Calculated properties

Formula	Case	Method	Remark	Adsorption energy penalty vs. the clean surface (positive = weaker binding) [eV]
HCOOH adsorbed on Ru(0001) precovered with 3.1 Me-amd per nm²	1.59 nm² cell, Me-amd: N,N'-dimethylacetamidinate	r2SCAN+rVV10//rev-vdW-DF2	the same calculation in rev-vdW-DF2 missed its lab check on clean surfaces; the clean surface's cell may differ in width; it binds differently on the clean surface	0.44